GaS multilayer (N = 4) with stacking sequence (AbbA)(BccB)(AbbA)(BaaB), stacking listed bottom to top, anions in uppercase
functional: rev-vdW-DF2 with spin-orbit coupling
remark: not checked against measurements
layer 1 contribution to the CBM (layers counted from the bottom): 19 %
layer 2 contribution to the CBM (layers counted from the bottom): 31 %
layer 3 contribution to the CBM (layers counted from the bottom): 31 %
layer 4 contribution to the CBM (layers counted from the bottom): 19 %